Rb₂HgH₄ (Fddd, No. 70) by r²SCANh => volume 22 Å3/atom
RbTaMoSe₂S₂ (Pmm2, No. 25) by r²SCAN+rVV10 => volume 24 Å3/atom
SrSnTe₂ (R-3m, No. 166) by r²SCAN+rVV10 => volume 35 Å3/atom
Li₄Ho₃ScTe₈ (P-3m1, No. 164) by r²SCAN+rVV10 => volume 27 Å3/atom